Calculated properties

According to LAK on r2SCAN geometries, an O atom (bonded to 2 In and 1 Ga; 3.07 Å from the defect) at interstitial H (charge -1; as H on metal; nearest metals In at 1.7 Å, Zn at 2.5 Å, Ga at 2.7 Å, Ga at 2.7 Å and Ga at 3.6 Å) in amorphous InGaZnO$_{4}$ quenched at 3 K/ps (remark: such values missed their lab check; a learned potential made the glass; usually not the lowest form at this charge; includes a lasting rearrangement of the glass) has a NQCC C_Q for ¹⁷O of 4.45 MHz.